| formula | symmetry | system | functional | remark | result |
|---|---|---|---|---|---|
| LiVCl₄ | P2/c, no. 13 | temperature: 300 | r2SCAN+rVV10 | without scattering by spins | largest principal value of the r2SCAN BTE lattice thermal conductivity tensor at 300 K 4.33 W/m-K; r2SCAN-BTE orientationally averaged lattice thermal conductivity at 300 K in the isotopically pure limit 2.66 W/m-K; r2SCAN-BTE κ_l ∥ a at 300 K 1.30 W/m-K; lattice thermal conductivity along the b axis at 300 K (BTE, r2SCAN) 2.69 W/m-K; κ_L,c(300 K) from DFT (r2SCAN) + phonon BTE 4.33 W/m-K |
| ZnInAsTe | R3m, no. 160 | - | HSE06 | - | volume per atom 28.8 Å3/atom |
| ErTeI | Pmmn | - | r2SCAN+rVV10 | - | bulk modulus 23 GPa |
| Mn13Fe2 | P-1 | (100) surface | r²SCAN | - | E_vac − E_F 3.91 eV |
| Sc₅P₂S₄ | C2/m, no. 12 | - | r²SCAN | - | bulk modulus 86 GPa |
| Ra₂Cu₃O₅ | Cmmm, no. 65 | - | r2SCAN+U | with a line 88% as strong at 409 cm⁻¹ | frequency of the most intense IR-active mode 516 cm-1 |
| Fe₈Ga₂Si | C2/m, no. 12 | (51-1)-oriented surface | r²SCAN | - | surface formation energy 1.88 J m⁻² |
| Sc₂ZrN₃ | Immm, no. 71 | - | r2SCAN+rVV10 | - | spectral width of the transparent region above the lowest plasmon frequency 0.61 eV; photon-energy span of the hyperbolic band 0.00 eV; C*_ab 60; perceptual lightness L* 38; a* 56; yellowness (b*) -19 |
| Bi₅Se₈ | F-43m, no. 216 | - | r2SCAN+rVV10 | - | net spin moment 0.00 μB/atom |
| Sr₃Sn₂O₇ | Cmcm, no. 63 | - | HSE06, with a core hole and no reference | - | average O 1s binding energy (HSE06, core hole) 526.30 eV |
| AlB2-type YB2 | P6/mmm | - | r²SCAN | - | r2SCAN resistivity of a square wire of width 8 nm at 300 K, including any spin-orbit correction 27.4 μΩ-cm; electron Drude lifetime τ_D at T = 300 K from r2SCAN, with spin–orbit correction if any 12.4 fs; electron-phonon resistivity at 77 K in the Ziman approximation 1.00 μΩ-cm; plasma frequency ω_p (r²SCAN, with any spin-orbit correction) 5.21 eV; d ln ρ_e-ph/dT at T = 300 K (r2SCAN, SOC-corrected where applicable) 0.481 % per K; r2SCAN electrical resistivity anisotropy ratio (max/min, including any SOC correction) 1.11 |
| ZrCuSiAs-type LaZnAsO | - | - | PBEsol, with HSE06's band energies | - | percentage of n-type resistivity due to acoustic-phonon scattering, rounded to the nearest 5% 10 %; electron momentum scattering time 26 fs; electron mobility along the highest-mobility axis (full matrix elements) 240 cm²/Vs; n-type Seebeck coefficient magnitude predicted by that model for 10¹⁸ carriers/cm³ 310 μV K⁻¹; conduction-band density-of-states mass from the HSE06 band structure 0.31 mₑ; μ_e ⊥ c (tetragonal, trigonal or hexagonal) 240 cm²/Vs |
| zincblende MgTe | - | temperature: 300, mass of: Mg, mass: 112.4 | Boltzmann equation in r2SCAN, with Mg's mass set to 112.4 | - | κ_l,avg (300 K, BTE, r2SCAN, mass of one element modified) 9.21 W/m-K; lattice thermal conductivity along the most conductive direction at 300 K (BTE, r2SCAN, atomic mass of one element changed) 9.21 W/m-K; lattice thermal conductivity along the least conductive direction at 300 K (BTE, r2SCAN, one element's atomic mass modified) 9.21 W/m-K; ratio of maximum to minimum directional lattice thermal conductivity at 300 K from the Boltzmann transport equation with r2SCAN and an altered atomic mass for one element 1.00; isotopically pure average lattice thermal conductivity at 300 K (r2SCAN, BTE, one element's mass changed) 9.63 W/m-K; r²SCAN BTE mode-averaged phonon linewidth normalized by frequency at 300 K with mass substitution on one element 1.20 % |
| InAsSe | Pbam, no. 55 | temperature: 300, mass of: As, mass: 300.0 | Boltzmann equation in r2SCAN+rVV10, with As's mass set to 300 | relaxed again to a volume 9% smaller than its try's | κ_l,avg (300 K, BTE, r2SCAN, mass of one element modified) 2.93 W/m-K; lattice thermal conductivity along the most conductive direction at 300 K (BTE, r2SCAN, atomic mass of one element changed) 7.18 W/m-K; lattice thermal conductivity along the least conductive direction at 300 K (BTE, r2SCAN, one element's atomic mass modified) 0.61 W/m-K; ratio of maximum to minimum directional lattice thermal conductivity at 300 K from the Boltzmann transport equation with r2SCAN and an altered atomic mass for one element 11.74; isotopically pure average lattice thermal conductivity at 300 K (r2SCAN, BTE, one element's mass changed) 2.96 W/m-K; r²SCAN BTE mode-averaged phonon linewidth normalized by frequency at 300 K with mass substitution on one element 1.05 % |
| Mn₂Ga₂Ge | C2/m, no. 12 | - | r²SCAN | - | formation energy from the elements -0.09 eV/atom |
| Zr₃AlN | Cmcm, no. 63 | - | r²SCAN | - | phonon-limited resistivity at 300 K along the most conductive direction (r2SCAN, with any spin-orbit correction) 15.87 μΩ-cm |